Calculations on CaNb2Ir2 [I4/mmm] with BEEF-vdW yield an average volume per atom of 21 Å3/atom.
With r²SCAN, we obtain for a KScSe2(11-20) slab [R3m, rhombohedral] (13.8-Å-thick slab) a surface energy γ of 0.5 J/m2.